First-principles data

[r²SCAN] MnFeAs (No. 216), (110) facet, 5.7 Å slab (remark: doubtful): N(E) within ~0.2 eV of E_F = 0.573 states/eV per atom, degree of spin polarisation around E_F = 16.51 %, maximum spin magnetic moment on a single atom = 4.010 μ_B
[DFT-LDA] MoRuAl4 (No. 65): N(E) within ~0.2 eV of E_F = 0.908 states/eV per atom
[MS-B86bl] Pd2SnP (No. 62), (100) facet, 13.8 Å slab: N(E) within ~0.2 eV of E_F = 0.399 states/eV per atom
[HSEsol] TiV2Mo (No. 225), (110) facet, 6.5 Å slab: N(E) within ~0.2 eV of E_F = 1.003 states/eV per atom
[GGA-PBEsol] YAu2 (I4/mmm), (001) surface, 13.4 Å film: N(E) within ~0.2 eV of E_F = 0.603 states/eV per atom
[optPBE-vdW] RhNi2Te6 (P-31m), (11-20) surface, 13.4 Å film: N(E) within ~0.2 eV of E_F = 0.553 states/eV per atom
[BEEF-vdW] TiVO4 (No. 51), (100) facet, 7.6 Å slab: N(E) within ~0.2 eV of E_F = 0.243 states/eV per atom, degree of spin polarisation around E_F = 85.43 %, maximum spin magnetic moment on a single atom = 1.407 μ_B
[r²SCAN] LaCuCoP2 (I-4m2), (100) surface, 5.9 Å film: N(E) within ~0.2 eV of E_F = 0.409 states/eV per atom, degree of spin polarisation around E_F = -22.80 %, maximum spin magnetic moment on a single atom = 1.502 μ_B
[HSE] LaAu4AgGa2 (R-3m), (11-20) surface, 8.9 Å film (remark: doubtful): N(E) within ~0.2 eV of E_F = 0.338 states/eV per atom
[GGA-PBEsol] AuAg5 (No. 189), (10-10) facet, 17.1 Å slab (remark: doubtful): N(E) within ~0.2 eV of E_F = 0.263 states/eV per atom
[HSE] Pt4CuAl3 (No. 69), (100) facet, 4.0 Å slab: N(E) within ~0.2 eV of E_F = 0.357 states/eV per atom
[r²SCAN] YScCu (No. 107), (110) facet, 9.4 Å slab: N(E) within ~0.2 eV of E_F = 1.096 states/eV per atom
[HSEsol] Hf2NiCu3Ga2 (P3m1): N(E) within ~0.2 eV of E_F = 0.300 states/eV per atom
[r²SCAN] Zr2TiZn3, (101)-oriented film, approx. thickness: 12 Å, orientation: {310} (parent cubic basis), substitution: Mg for outermost Zn (remark: doubtful: the cells may be in different spin or electronic states, so their differences needn't come from the stated change): N(E) within ~0.2 eV of E_F = 0.494 states/eV per atom
[GGA-PBEsol] Sc2AuGa3 (No. 156), (11-20) facet, 10.8 Å slab: N(E) within ~0.2 eV of E_F = 0.637 states/eV per atom
[GGA-PBEsol] TaRh5Ga4 (No. 123), (110) facet, 8.3 Å slab: N(E) within ~0.2 eV of E_F = 0.535 states/eV per atom
[rVV10] BiTeSe4 (No. 2), isolated sheet, thickness of 2 layers (remark: doubtful: the cells may differ in a second way, such as a distortion that only some of them made, so their differences needn't come from the stated change): N(E) within ~0.2 eV of E_F = 0.529 states/eV per atom
[HSE12s] Mg2Rh2Zn (No. 127), (100) facet, 12.9 Å slab (remark: doubtful): N(E) within ~0.2 eV of E_F = 0.198 states/eV per atom
[HSE] PdSnSe2 (No. 166), (11-20) facet, 3.9 Å slab: N(E) within ~0.2 eV of E_F = 0.264 states/eV per atom
[mBEEF] NbCu2 (No. 191), (11-20) facet, 10.6 Å slab: N(E) within ~0.2 eV of E_F = 0.723 states/eV per atom
[mBEEF] WFeIr2 (No. 139): N(E) within ~0.2 eV of E_F = 0.541 states/eV per atom, average Fermi velocity = 5.496 10⁵ m/s, degree of spin polarisation around E_F = -12.84 %, maximum spin magnetic moment on a single atom = 2.764 μ_B
[r²SCAN] Ni3Sb2As2 (No. 14), (010) facet, 15.9 Å slab: N(E) within ~0.2 eV of E_F = 0.526 states/eV per atom
[r2SCAN+SOC] CaZn2Bi2 (P-3m1): N(E) within ~0.2 eV of E_F = 0.080 states/eV per atom
[GGA-PBEsol] WMoRu6 (No. 164), (10-10) facet, 9.4 Å slab: N(E) within ~0.2 eV of E_F = 0.932 states/eV per atom
[N12] SnSiTe3 (No. 162), isolated sheet, thickness of 2 layers: N(E) within ~0.2 eV of E_F = 0.394 states/eV per atom
[HSE] ScNb2B6 (P6/mmm): N(E) within ~0.2 eV of E_F = 0.188 states/eV per atom
[GGA-PBEsol] La2NiGa6 (No. 225), (110) facet, 9.4 Å slab: N(E) within ~0.2 eV of E_F = 0.465 states/eV per atom
[optB86b-vdW] Mn2TiS4 (No. 12), (110) facet, 9.4 Å slab: N(E) within ~0.2 eV of E_F = 0.621 states/eV per atom, degree of spin polarisation around E_F = -9.19 %, maximum spin magnetic moment on a single atom = 3.159 μ_B
[GGA-PBEsol] Cs2TaBr6 (No. 225), (110) facet, 15.1 Å slab: N(E) within ~0.2 eV of E_F = 1.123 states/eV per atom
[OFR2] V11Ir (No. 71), (001) facet, 12.5 Å slab: N(E) within ~0.2 eV of E_F = 1.231 states/eV per atom
[r2SCAN+rVV10] MgTi5 (No. 187), (11-20) facet, 7.3 Å slab: N(E) within ~0.2 eV of E_F = 1.092 states/eV per atom
[SOGGA] ZrTa2Si2 (No. 127), (101) facet, 9.3 Å slab: N(E) within ~0.2 eV of E_F = 0.621 states/eV per atom